Computed values

Crystal	Symmetry	System	Theory	Result
Th2TiWN6	R3	spin polarization neglected	r²SCAN	formation energy per atom -1.55 eV per atom
ZnTiSb2O6	I-42d	-	r2SCAN+rVV10	formation energy per atom -2.00 eV per atom
HgBF4	R-3m	-	G0W0@r2SCAN (with r2SCAN's spin-orbit coupling added)	theoretical E_g^dir (G0W0+SOC) 6.34 eV; theoretical G₀W₀+SOC gap difference E_g(direct) − E_g(fundamental) 0.49 eV
molybdenum tetraboride (MoB4)	P63/mmc	-	r²SCAN	net magnetization 0.00 Bohr magnetons per atom
lanthanum aluminum oxide (LaAlO3)	C2/m	-	r²SCAN	net magnetization 0.00 Bohr magnetons per atom
NiAs-type iron monoantimonide	P63/mmc	-	r2SCAN with spin-orbit coupling, self-consistent	self-consistent r2SCAN magnetocrystalline anisotropy constant K 2.06 MJ/m³; self-consistent r2SCAN magnetic anisotropy energy per magnetic atom 0.475 meV
WBeB	P-62m	-	r²SCAN	shear modulus of elasticity 140.9 GPa; E 363 GPa
Fe20Be20AlSi19	P4	-	r²SCAN	formation energy per atom -0.24 eV per atom